ReMoPAs3 (space group Cm) / PET-OMat-S (machine-learned potential) / E_f: -0.15 eV per atom
HfZr7C4As (space group R3m) / HSE / E_f: -0.87 eV per atom
MnCo2Tl3 (space group P4/mmm) / r²SCAN (remark: doubtful) / E_f: 0.56 eV per atom
Pb2Cd2SeTe3 (space group I4/mmm) / HSE (remark: doubtful: it includes the strain energy of another functional's geometry) / E_f: -0.42 eV per atom